When the reaction TaF* + H* → Ta* + HF* on Al-terminated Al3Ta(110) is calculated with optB88-vdW//rev-vdW-DF2 (remark: this method puts whole depositions too far uphill), the reaction energy with each species adsorbed separately is 2.05 eV.
When the reaction [C3H8N]* + Hf(NMe2)4 → NMe2* + [C3H8N]Hf(NMe2)3* (Hf(NMe2)4 = tetrakis(dimethylamido)hafnium) at a full inhibitor layer of trimethylamine (bound by NMe3 → C3H8N* + ½ H2; 3.2 per nm²) on clean Ru(0001) (1.57 nm² cell) is calculated with optB88-vdW//r2SCAN+rVV10 (remark: not checked against measurements), the ΔE_r for forming the adsorbed products from the non-interacting reactants is 0.45 eV.
When *CH3OH → *CH3O + *H on the Co/Si-terminated CoSi2(110) facet is calculated with RPBE//rev-vdW-DF2 (remark: not checked against measurements), the reaction energy with each species adsorbed separately is -0.69 eV.
We ran PBE0-D3(BJ) on r2SCAN+rVV10 geometries on the reaction Si-CH3 + NH3 → Si-NH2 + CH4 of one molecule with one Si-CH3 bond in OSG network (SiCOH) of composition Si30C10O55H30 with a third as many CH3 groups as silicon atoms (at one 1.83 Å bond picked for a low transition state, with the attacked Si bonded to 3 O and 1 C, and the leaving C to 3 H and 1 Si at angles of 110°, 111° and 112° to the bond) (remark: the same calculation in r2SCAN+rVV10 missed its lab check on reaction energies; the glass is a bond-switching model) and found that its reaction energy (relative to the gas-phase molecule and pristine glass, by-product in the gas phase, negative if exothermic) is -0.72 eV.
We ran rev-vdW-DF2 on the reaction HCl* + O* → OH* + Cl* on Al-terminated RuAl(100) (remark: not checked against measurements) and found that its reaction energy with each species adsorbed separately is -1.90 eV.
We ran r2SCAN+rVV10//rev-vdW-DF2 on the reaction (MeCp)* + O* → cyclo[C(CH2)CHCHCHCH]* + OH* on Ir(211) (remark: not checked against measurements) and found that its reaction energy with each species adsorbed separately is -0.33 eV.
We ran optB88-vdW//rev-vdW-DF2 on the reaction Al(N(CH3)2)2(CH3)* → Al(N(CH3)2)(CH3)* + N(CH3)2* on Al-terminated γ-TiAl(110) (remark: this method puts whole depositions too far uphill) and found that its reaction energy with each species adsorbed separately is 0.14 eV.
We ran r2SCAN+rVV10 on the reaction TaCl5 → TaCl4* + Cl* on clean W(110) (1.13 nm² cell) (remark: not checked against measurements) and found that its annealed-surface reaction energy, separated reactants to adsorbed products is -5.49 eV.
When *CH3CCCCH3 → *CH3CCCCH2 + *H on the Al/Rh-terminated RhAl(110) facet is calculated with optB88-vdW//rev-vdW-DF2 (remark: not checked against measurements), the reaction energy with each species adsorbed separately is 0.05 eV.
When the reaction [C2H3O2]* + HfCp(NMe2)3 → NMe2* + [C2H3O2]Hf(C5H5)(NMe2)2 (HfCp(NMe2)3 = (cyclopentadienyl)tris(dimethylamido)hafnium) at a full inhibitor layer of acetic acid (bound by AcOH + OH* → C2H3O2* + H2O; 3.4 per nm²) on a-SiO2 with a surface OH coverage of 4.1 per nm² (1.45 nm² cell) is calculated with optB88-vdW//r2SCAN+rVV10 (remark: not checked against measurements; one patch of a glass that a learned potential made; the separated products may be too high; the slab has a lower form), the reaction energy including product desorption, relative to the separated reactants is -0.42 eV.
When the reaction CHNH2* → CHNH* + H* on Al/Ni-terminated NiAl(110) is calculated with r2SCAN+rVV10//rev-vdW-DF2 (remark: not checked against measurements), the reaction energy with each species adsorbed separately is -0.44 eV.
When the reaction Mo(cht)(CO)3 → Mo(cht)(CO)2* + CO (Mo(cht)(CO)3 = tricarbonyl(cycloheptatriene)molybdenum) at a full inhibitor layer of bis(dimethylamino)dimethylsilane (bound by SiMe2(NMe2)2 + H* → SiC4H12N* + C2H7N; 1.8 per nm²) on a-Al2O3 with a surface OH coverage of 7.2 per nm² (1.11 nm² cell) is calculated with rev-vdW-DF2//r2SCAN+rVV10 (remark: not checked against measurements; one patch of a glass that a learned potential made; the slab has a lower form), the reaction energy including product desorption, relative to the separated reactants is 1.96 eV.